First-principles data

## CrIn2SbO8 (Cmmm), Cl atom occupying an O lattice site (next to 1 Cr), 1 of 16 replaced
HSE12 results
net magnetic moment of the simulation cell (spin only): 3 Bohr magnetons
highest spin magnetic moment among all atomic sites: 2.101 Bohr magnetons

## InGa6P4As3 (Cm), neutral P-site vacancy (site 2 of 4), 42-atom simulation cell
N12 results
remark: doubtful
net magnetic moment of the simulation cell (spin only): 0.055 Bohr magnetons
highest spin magnetic moment among all atomic sites: 0.006 Bohr magnetons

## selenium monosulfide (SeS) (P212121), P atom occupying a S lattice site (site 2 of 2), 1 of 16 replaced
r2SCAN+D3(BJ) results
net magnetic moment of the simulation cell (spin only): 1 Bohr magnetons
highest spin magnetic moment among all atomic sites: 0.270 Bohr magnetons

## trigonal GST147, Re atom occupying a Sb lattice site (site 1 of 2), 1 of 12 replaced
rVV10 results
remark: doubtful
net magnetic moment of the simulation cell (spin only): 0.422 Bohr magnetons
highest spin magnetic moment among all atomic sites: 0.178 Bohr magnetons